Computed values

Li6LaYSb4 [P2/m]
functional: SevenNet-0+D3(BJ) (machine-learned potential)
shear modulus (Hill average): 21.18 GPa
Young's modulus (Hill average): 55.67 GPa

MgSbF5 [P21/c], +1.6% biaxial strain in the (010) plane
functional: DFT-PBE
mean electron effective mass: 0.91 electron masses